DFT-LDA predicts that neutral Va_{Se} (next to 2 Cd and 2 Zn) in CdZn2Se3 (I-4m2) (30-site supercell) has a theoretical widest gap near the Fermi level of 1.250 eV and a theoretical gap between filled and empty levels of 1.250 eV.

r2SCAN+D3(BJ) gives Ba2BiSb3O8 (Cm) a mean electron effective mass of 2.38 m_e.

SG4 predicts that In_{Al} (site 1 of 2) in W3Mo3Al2 (Pmm2) (site fraction 1/8) has a density of states within about 0.4 eV of the Fermi level of 0.425 states/eV per atom.

HISS predicts that neutral I_{i} in EuBrI (Pnma) (24-site supercell) (remark: doubtful: the cell, or its vacuum, may be too small for this result) has a theoretical widest gap near the Fermi level of 2.929 eV and a theoretical gap between filled and empty levels of 0.169 eV.

SOGGA gives the (101) surface plane of Ti2MoGe2 (P4/mbm) (12.3-Å-thick slab) a density of states within about 0.2 eV of the Fermi level of 0.653 states/eV per atom.

DFT (PBEsol) predicts that Co5Sb4 (I4/m) has a density of states within about 0.4 eV of the Fermi level of 1.028 states/eV per atom, a spin polarisation near the Fermi level of -26.05 % and a largest spin moment on one atom of 0.983 μB.

DFT (r2SCAN) predicts that Li2TlI2Cl (I-42m) has a volume of 31.0 Å³/atom.

MN12-SX gives Cd2HgZnTe4 (Amm2) a theoretical band gap of 1.03 eV.

MS-PBEl predicts that Zr substituting for Nb in Ti2NbB4 (Immm) (1 in 5) has a density of states within about 0.4 eV of the Fermi level of 0.302 states/eV per atom.

r2SCAN+SOC gives BaZrWN4 (P21/m) a formation energy of -1.14 eV/atom.

DFT (r2SCAN) predicts that a vanadium substitutional on titanium in Sr3Ti2RuO9 (Cmmm) (site fraction 1/4) (remark: doubtful) has a substitution energy of 1.94 eV.

MACE-MPA-0 (machine-learned potential) gives WNi2Co (Ama2) an elastic Debye temperature of 438.4 K.

DFT (r2SCAN) gives La4In3 (R-3) a lattice constant a of 14.84 Å, a lattice constant c of 6.920 Å, a density of 6.794 g/cm³, a mean distance to the nearest neighbour of 3.266 Å and a shortest distance between two atoms of 3.178 Å.

WC predicts that the (001) surface plane of Hf4TaN4 (I4/m) (4.5-Å-thick slab) has a density of states within about 0.2 eV of the Fermi level of 0.511 states/eV per atom.

DFT (r2SCAN) predicts that Pd2Au8Ag (C2/m) has a formation energy of -0.08 eV/atom.

DFT (PBEsol) gives the (100) surface plane of BaFeSi3 (I4mm) (6.4-Å-thick slab) a density of states within about 0.2 eV of the Fermi level of 0.769 states/eV per atom, a spin polarisation near the Fermi level of -36.45 % and a largest spin moment on one atom of 1.680 μB.

SOGGA11 predicts that Zr3S2Se4 (R3) (remark: doubtful: it includes the strain energy of another functional's geometry) has a formation energy of -1.44 eV/atom.

r2SCAN+rVV10 gives a neutral Fe vacancy in FeNi2 (P-3m1) (27-atom cell, Fe-rich) (remark: doubtful: it includes the strain energy of another functional's geometry) a formation energy of 1.71 eV.

HISS gives the (10-10) surface of Cu2Si (P-62m) (4.0 Å film) (remark: doubtful) a density of states within about 0.2 eV of the Fermi level of 0.304 states/eV per atom.

MS-B86bl predicts that the (11-20) surface of Sc2SiSe (R-3m) (11.3 Å film) has a work function of 3.81 eV.

DFT (r2SCAN) predicts that the (11-20) surface plane of Ti2NbAl3 (P-3m1) (6.8-Å-thick slab) has a density of states within about 0.2 eV of the Fermi level of 0.903 states/eV per atom.

PET-MAD-S 1.6+D3(BJ) (machine-learned potential) predicts that Cu4Hg2Si2Te7S (P1) has a shear modulus (Hill average) of 19.93 GPa, a Young's modulus (Hill average) of 53.14 GPa, a highest zone-centre vibration of the computed cell of 455.1 cm⁻¹, an energy of mixing from Cu2HgSiS4 and Cu2HgSiTe4 in the Pmn21 structure of 14.58 meV/atom, a Poisson's ratio (Hill average) of 0.333 and a longitudinal speed of sound in a polycrystal of 3.524 km/s.

DFT (r2SCAN) predicts that Sr2IrBiO6 (P-1) (remark: not the ground state; doubtful) has a bulk modulus of 133 GPa.

hybrid DFT (HSE06) gives the (010) surface plane of Mg3SeTe2 (Cc) (13.3-Å-thick slab) a theoretical smallest direct gap of 3.257 eV.

hybrid DFT (HSE06) gives Ta8Rh (I4/mmm) a theoretical band gap of 0.00 eV.

r2SCAN+rVV10 gives the (11-20) surface plane of La2NiTiO6 (R-3) (11.1-Å-thick slab) (remark: not the ground state) an ionization energy of 5.42 eV.

DFT (r2SCAN) gives KFeS3 (R-3m) a bulk modulus of 38 GPa.

hybrid DFT (HSE06) gives Sr12Si3GeO4 (Pm) a theoretical band gap of 0.84 eV.

DFT (PBEsol) gives Se_{Sb} (site 2 of 8) in InGa4Al3Sb8 (Cm) (site fraction 1/24) a theoretical gap between filled and empty levels of 0.000 eV.

HSEsol predicts that the (010) surface plane of MgIn2 (Cm) (5.0-Å-thick slab) has a theoretical band gap of 0.00 eV.

r2SCAN+SOC gives the (110) surface plane of Rh4PtGa5 (P4/mmm) (6.2-Å-thick slab) a work function of 4.79 eV.

DFT (r2SCAN) predicts that Ba2PN3 (Cmcm) (remark: doubtful) has a formation energy of -1.07 eV/atom.